Crystal & Space group & Case & Theory & Remark & Result \\
\hline
CuGaSTe & Cc & (010) surface, t$_{film}$ = 12.0 Å & MACE-MPA-0 (machine-learned potential) & - & surface energy 0.27 J/m² \\
Ni$_4$Al & I4/m & (001) surface, t$_{film}$ = 5.3 Å & PBEsol & - & density of states within about 0.2 eV of the Fermi level 1.611 states/eV per atom \\
HfMoZr$_4$N$_6$ & Pm & - & r2SCAN & - & bulk modulus 271 GPa \\
CoPd$_7$ & Fm$\bar{3}$m & - & r2SCAN & - & density of states within about 0.4 eV of the Fermi level 0.944 states/eV per atom; spin polarisation near the Fermi level -44.43 %; largest spin moment on one atom 2.398 μB \\
YRh4Ga6 & P-6m2 & - & r²SCAN+rVV10 & - & density of states within about 0.4 eV of the Fermi level 0.376 states/eV per atom \\
Fe$_5$Si & Cmmm & (010) surface, t$_{film}$ = 5.9 Å & N12 & - & work function 4.78 eV \\
Hf$_3$Rh$_4$In & R$\bar{3}$m & neutral v$_\text{Hf}$ (14-fold site), relative to the pure elements, supercell of 32 atoms & r²SCAN+rVV10 & doubtful: it includes the strain energy of another functional's geometry & formation energy 2.76 eV \\
Ti$_3$FeN & Cmcm & - & r²SCAN+rVV10 & - & volume 12.5 Å³ per atom \\